Calculated properties

TPSS predicts that tetragonal MoCaO₄ (I4₁/amd, tetragonal) has a formation energy from the elements of -2.50 eV/atom. Experiment gives MoCaO4 (I41/a) a formation enthalpy of -1546.8 kJ/mol (298 K). DFT (r2SCAN) gives the (010) surface of monoclinic PbSnSTe (Cm, monoclinic) (6.6 Å thick film) an electron affinity χ of 3.99 eV.